r2SCAN gives Ag1 Au1 Y2 (P4/mmm) a ΔH_f of -0.63 eV/atom.

r2SCAN predicts that Au3 Ca4 Rh1 (R-3m) has a ΔH_f of -0.70 eV/atom.

r2SCAN predicts that Cs3 O8 P2 Tm1 (P-3m1) has a ΔH_f of -2.81 eV/atom.

r²SCAN+rVV10 gives Ba6 I2 Sn1 Te3 (C2/m) a ΔH_f of -1.78 eV/atom.

r2SCAN gives CdZrWO6 (P42nm) a ΔH_f of -2.55 eV/atom.

r2SCAN predicts that Ag1 La1 Sn1 Y1 (F-43m) has a ΔH_f of -0.57 eV/atom.

r²SCAN+rVV10 gives Er1 Rb3 Te6 Tm2 (C2/m) a ΔH_f of -1.62 eV/atom.

r2SCAN gives Ca2 Pd1 Zn2 (C2/c) a ΔH_f of -0.46 eV/atom.